DFT results

formula & symmetry & system & method & surface energy per unit area [J m⁻²] \\
\hline
Sr2Ag & C2/m & (001) surface, 15.0 Å film & DFT (r2SCAN) & 0.5 \\
NbVMo$_3$ intermetallic & No. 63 & (0 1 0) slab, 15.6 Å film & DFT (r2SCAN) & 3.2 \\